Relaxed structures from a DFT study of the etch step *Zr + *OH + HBr(g) → *Zr-Br + H2O(g) (HBr turning OH into H2O) on hydroxylated monoclinic ZrO2(-111), with 4.5 bridging OH per nm²

They can include metastable forms and reference structures, such as a clean host or a free molecule. Learned potentials proposed many of the starting structures, and made any amorphous part.

A slab (BrH11O77Zr36), relaxed in r2SCAN+rVV10 with the first 45 atoms held:
125
Lattice="11.9703 0 0 -4.9808 11.1149 0 0 0 25" pbc="T T F"
H 0.136 2.003 6.001
H 6.455 5.707 6.001
H 0.808 9.414 6
H 7.439 2.711 6.131
H 1.79 6.416 6.131
H -3.862 10.115 6.135
O -0.314 2.757 6.399
O 6.005 6.461 6.4
O 0.357 10.167 6.4
O 7.946 3.331 6.665
O 2.297 7.037 6.664
O -3.355 10.739 6.665
O 10.665 0.424 7.316
O 5.014 4.129 7.315
O -0.636 7.834 7.316
O 4.149 0.677 7.63
O 8.146 0.699 7.563
Zr 9.684 2.355 7.648
O -1.501 4.382 7.631
O 2.496 4.404 7.561
Zr 4.033 6.059 7.648
O -3.155 8.109 7.562
O 4.819 8.087 7.63
Zr -1.617 9.764 7.647
Zr 3.741 2.632 8.046
Zr -1.91 6.337 8.046
Zr 4.411 10.042 8.046
Zr 6.226 0.108 8.101
Zr 0.575 3.813 8.1
Zr 6.894 7.518 8.101
O 1.751 2.014 8.175
O 8.07 5.719 8.178
O 2.42 9.424 8.178
Zr 0.501 0.4 8.405
Zr 6.821 4.106 8.405
Zr 1.17 7.811 8.405
O 5.89 2.14 8.743
O 0.24 5.845 8.743
O 6.559 9.55 8.743
O -0.659 2.231 9.026
O 5.661 5.936 9.027
O 0.01 9.641 9.027
O 8.57 3.07 9.241
O 2.919 6.775 9.241
O -2.731 10.48 9.241
O 3.797 3.024 9.979
O -1.855 6.714 9.992
O 4.474 10.431 9.986
O 6.682 0.191 10.309
O 1.029 3.902 10.311
O 7.358 7.602 10.324
O 0.239 0.313 10.542
O 6.566 4.024 10.548
O 0.913 7.727 10.545
Zr 5.555 2.03 10.837
Zr -0.09 5.741 10.845
Zr 6.231 9.438 10.853
O 4.244 0.46 11.005
O -1.408 4.171 11.023
O 4.916 7.877 11.004
Zr -0.279 2.336 11.146
Zr 6.044 6.045 11.186
Zr 0.385 9.749 11.17
Zr 8.617 3.563 11.275
Zr 2.972 7.267 11.262
Zr -2.682 10.961 11.259
O 9.749 1.735 11.44
O 4.098 5.435 11.432
O -1.561 9.134 11.417
Zr 8.427 0.158 11.568
Zr 2.772 3.869 11.576
Zr -2.878 7.564 11.599
O 1.774 1.874 11.872
O 8.106 5.574 11.908
O 2.45 9.293 11.883
O 7.301 1.987 12.087
O 1.657 5.706 12.108
O -4 9.404 12.115
O 4.506 2.862 12.416
O -1.096 6.599 12.444
O 5.206 10.308 12.446
O -0.197 2.873 13.173
O 6.115 6.592 13.196
O 0.443 10.237 13.195
O 3.359 7.385 13.394
O -2.31 11.069 13.392
O 8.98 3.641 13.457
O 8.102 0.075 13.677
O 2.453 3.756 13.681
O -3.2 7.458 13.7
Zr 1.558 1.772 14.017
Zr 2.195 9.201 14.028
O 6.555 3.879 14.09
Zr 7.846 5.485 14.069
O 0.252 0.208 14.238
Zr 7.713 2.071 14.285
Zr 2.148 5.804 14.326
O 0.955 7.595 14.268
Zr -3.555 9.494 14.336
Zr 4.588 3.271 14.35
Zr -1.038 6.978 14.385
Zr 5.253 10.724 14.386
Zr -1.252 3.567 14.723
O 5.804 1.486 14.781
O 4.194 5.227 14.79
Zr 4.988 7.287 14.781
O -1.463 8.932 14.795
O 6.482 8.942 14.818
Zr -0.687 10.951 14.785
O 9.782 1.6 14.886
O 0.237 5.201 14.86
O 3.32 1.766 15.119
O -2.268 5.439 15.067
O 3.987 9.22 15.115
O 0.422 2.56 15.745
O 6.703 6.3 15.736
O 1.065 9.998 15.758
O 3.04 6.87 16.026
O -2.672 10.559 16.016
H 0.932 3.149 16.311
H 1.57 10.592 16.324
H 1.856 0.186 16.434
H 2.591 7.616 16.44
H 6.652 5.656 16.454
Br 8.083 3.236 16.784
